DFT results

compound; space group; system; theory; remark; result
Ge2In2STe4; No. 8; -; DFT-r2SCAN; -; "shortest distance from S to its first shell of neighbours 2.558 Å; longest distance from S to its first shell of neighbours 3.358 Å"
GaCd2CuS4; No. 121; -3.6% (100) biaxial strain, out-of-plane dimension fixed; DFT-PBE; doubtful; shortest distance from S to its first shell of neighbours 2.286 Å
MoWNb2S8; No. 8; -; PBE+D3(BJ); -; "shortest distance from S to its first shell of neighbours 2.407 Å; longest distance from S to its first shell of neighbours 2.467 Å"
Pb4MgS3Se2; No. 8; -; DFT-r2SCAN; -; "shortest distance from S to its first shell of neighbours 2.625 Å; longest distance from S to its first shell of neighbours 3.149 Å"
Na3BS3 (sodium orthothioborate); No. 15; -; DFT-PBEsol; -; "shortest distance from S to its first shell of neighbours 1.832 Å; longest distance from S to its first shell of neighbours 1.854 Å"
ZrSn3S8; C2/m; -; PBE+D3(BJ); -; "shortest distance from S to its first shell of neighbours 2.556 Å; longest distance from S to its first shell of neighbours 2.627 Å"
NbSnS4; P2/m; -; PBE+D3(BJ); -; "shortest distance from S to its first shell of neighbours 2.466 Å; longest distance from S to its first shell of neighbours 2.631 Å"
SnPtS2Se2; Pm; -; PBE+D3(BJ); -; "shortest distance from S to its first shell of neighbours 2.433 Å; longest distance from S to its first shell of neighbours 2.604 Å"
Ga3SeS2; C2/m; -; PBE+D3(BJ); -; "shortest distance from S to its first shell of neighbours 2.346 Å; longest distance from S to its first shell of neighbours 2.358 Å"
Hf2ZrS6; C2/m; -; PBE+D3(BJ); -; "shortest distance from S to its first shell of neighbours 2.534 Å; longest distance from S to its first shell of neighbours 2.558 Å"
Ge4S2SeTe; No. 6; -; rev-vdW-DF2; -; "shortest distance from S to its first shell of neighbours 2.420 Å; longest distance from S to its first shell of neighbours 2.509 Å"
Pb6SSe5; No. 12; -; DFT-PBE; -; "shortest distance from S to its first shell of neighbours 3.036 Å; longest distance from S to its first shell of neighbours 3.040 Å"
NbW3S3Se5; Cm; -; PBE+D3(BJ); -; "shortest distance from S to its first shell of neighbours 2.412 Å; longest distance from S to its first shell of neighbours 2.449 Å"
Mn3SSe2; No. 12; -; DFT-PBEsol; -; "shortest distance from S to its first shell of neighbours 2.494 Å; longest distance from S to its first shell of neighbours 2.605 Å"
ZrS3 (zirconium trisulphide); No. 11; -; r²SCAN+D3(BJ); -; "shortest distance from S to its first shell of neighbours 2.066 Å; longest distance from S to its first shell of neighbours 2.722 Å"
Cu4AgAs3S4; No. 6; -; DFT-PBE; -; "shortest distance from S to its first shell of neighbours 2.234 Å; longest distance from S to its first shell of neighbours 2.444 Å"